r²SCAN gives Zr2MoIn (space group P4/mmm) an absorption of a small sphere in water (400 to 700 nm) of 8.4 μm²/μm³ and an absorption of a small sphere in water (700 to 1350 nm) of 4.6 μm²/μm³.

r2SCAN+rVV10 gives C<sub>11</sub>H<sub>11</sub>BrN<sub>2</sub>O<sub>2</sub>S (space group #2) a theoretical least direct gap of 3.05 eV.

r²SCAN gives ZrCuGeAs (space group #129) a states at the Fermi level of 0.25 per eV per atom.

r²SCAN predicts that Cu<sub>6</sub>Zn<sub>2</sub>Sn (space group #12) has a mean Bader charge (Cu) of -0.08 e, a mean Bader charge (Zn) of 0.21 e and a mean Bader charge (Sn) of 0.07 e.

r2SCAN+rVV10 predicts that Rb3Dy3HfS8 (space group R-3m) has a hole mass (in the ab plane) of 0.59 m_e and a hole mass (along c) of 11 m_e.

r²SCAN gives ZrIn<sub>2</sub> (space group #62) a mean Bader basin volume (Zr) of 18.1 Å³ and a mean Bader basin volume (In) of 24.5 Å³.

r²SCAN predicts that CaPtGe<sub>2</sub>Si (space group #107) has a plasma frequency of 4.99 eV, a rms Fermi velocity of 7.84 ×10⁵ m/s, a resistivity times mean free path of 16.4 ×10⁻¹⁶ Ω m², a lowest plasma frequency of 4.67 eV, a highest plasma frequency of 5.14 eV and a resistivity times mean free path along best axis of 16.0 ×10⁻¹⁶ Ω m².

r²SCAN predicts that Tl<sub>2</sub>BaP<sub>4</sub>O<sub>12</sub> (space group #82) has a nearest neighbours (P–O) of 1.48 Å, a nearest neighbours (Ba–O) of 2.67 Å and a nearest neighbours (Tl–O) of 2.91 Å.

r²SCAN gives Ba<sub>2</sub>Pd<sub>2</sub>Al<sub>3</sub> (space group #12) a width of hyperbolic range of 0.00 eV and a mean interband ε2 from 800 to 2500 nm of 28.

r2SCAN+rVV10 predicts that C<sub>4</sub>H<sub>9</sub>NO<sub>3</sub> (space group #19) has a nearest neighbours (H–O) of 0.98 Å, a nearest neighbours (H–N) of 1.04 Å, a nearest neighbours (C–H) of 1.09 Å and a nearest neighbours (C–O) of 1.26 Å.

r2SCAN+rVV10 predicts that Th4GeTe4 (space group C2/m) has a mean interband ε2 from 800 to 2500 nm of 19.

r²SCAN predicts that SrAg2AuIn (space group Imm2) has a mean Bader charge (Sr) of 1.44 e, a mean Bader charge (Ag) of -0.37 e, a mean Bader charge (Au) of -1.02 e and a mean Bader charge (In) of 0.32 e.

r2SCAN+rVV10 predicts that C<sub>30</sub>H<sub>20</sub>Co<sub>2</sub>N<sub>6</sub>O<sub>8</sub> (space group #2) has an elastic constant (C45) of -3.2 GPa, an elastic constant (C46) of -3.0 GPa and an elastic constant (C56) of 3.9 GPa.

r²SCAN predicts that SnIrTe (space group #14) has a volume of 22.8 Å³/atom.

r2SCAN+U gives SrCoOsO<sub>6</sub> (space group #149) a hole mass (in the ab plane) of 14 m_e and a hole mass (along c) of 13 m_e.

r²SCAN gives RhCuAl<sub>2</sub> (space group #123) an interband ε2 (0.5 eV) of 52, an interband ε2 (0.75 eV) of 33, an interband ε2 (1 eV) of 25, an interband ε2 (1.25 eV) of 13, an interband ε2 (1.5 eV) of 9.5 and an interband ε2 (2 eV) of 4.5.

r2SCAN+rVV10 gives RbTlSe (space group P3m1) a band centre from the valence band top (filled shells, Se 4p) of -1.35 eV.

r²SCAN predicts that MgRh<sub>6</sub>Ge<sub>4</sub> (space group #187) has a colour CIELAB (L*) of 76, a colour CIELAB (a*) of -2, a colour CIELAB (b*) of 4 and a colour CIELAB (C*) of 5.

r²SCAN predicts that Hf<sub>2</sub>TiAuC (space group #123) has a permittivity at 633 nm (ε1) of 8.5 and a permittivity at 633 nm (ε2) of 17.

r²SCAN gives BaIrCu<sub>2</sub> (space group #160) a volume of 21.9 Å³/atom.

r2SCAN+rVV10 predicts that AuGa2Cl8 (space group C2/m) has a hole mass (at 12° from [101]) of 13 m_e.

r²SCAN predicts that rock salt TaC has a mean Bader charge (Ta) of 2.01 e and a mean Bader charge (C) of -2.01 e.

r2SCAN+rVV10 predicts that Y<sub>6</sub>BiP<sub>2</sub>Se<sub>3</sub> (space group #12) has a volume of 24.6 Å³/atom.

r2SCAN + SOC predicts that BaB<sub>4</sub>Se<sub>7</sub> (space group #31) has a valence spin splitting of 0.00 meV, a valence spin splitting coefficient α of 0.06 eV Å and a conduction spin splitting of 7 meV.